Computed values

| Crystal | Space group | Functional | Result |
|---|---|---|---|
| Ba3Al2Si2 | Immm | r2SCAN | formation energy -0.5 eV per atom |
| gallium orthophosphate | I-4, #82 | PBE+D3(BJ) | elastic constant C33 59.21 GPa; elastic constant C44 22.96 GPa; Poisson's ratio (Hill average) 0.217; longitudinal speed of sound in a polycrystal 4.061 km/s; transverse speed of sound in a polycrystal 2.441 km/s; elastic Debye temperature 328.8 K |